DFT results

r²SCAN+rVV10 gives HgBaNa2Te2 [No. 164] a net magnetic moment μ of 0.00 μB/atom.

r²SCAN+U predicts that LuFe2O5 [P21/c] has a ΔE_f of -2.27 eV/atom.

r²SCAN+rVV10 predicts that the CuRhMg2Sb2(103) surface [No. 122] has a surface energy σ of 1.22 J m-2.

r²SCAN gives the Sc6Ge2CSe3(131) surface [No. 12] a r2SCAN molecular adsorption energy of NH3 of -1.10 eV.

r²SCAN predicts that the TcV11Mg6O36(201) surface [No. 8] has a surface energy σ of 0.66 J m-2.

r²SCAN gives Na3Sr2TaO6 [Fddd] a ΔE_f of -2.65 eV/atom.

HSE predicts that WSi2N4 [No. 194] has a theoretical bandgap of 2.97 eV.

HSE gives Cs7SbTe2 [No. 36] a theoretical E_g^dir of 0.50 eV and a theoretical band-gap energy (incl. SOC) of 0.34 eV.